[r2SCAN+rVV10] amorphous phase of SiO2, one NO molecule, most favorable site in one cell, center to nearest glass atom 3.02 Å before insertion, shortest contact after insertion 2.86 Å for N–O, no thermal motion (remark: a learned potential made the glass; the search can miss sites where the gas takes an electron or reacts): net Bader charge on the molecule = -0.02 e, guest-to-free-molecule spin moment ratio = 0.97, bond distance within the molecule = 1.167 Å, maximum displacement magnitude among the glass matrix atoms = 0.04 Å, deformation energy of the glass = 0.01 eV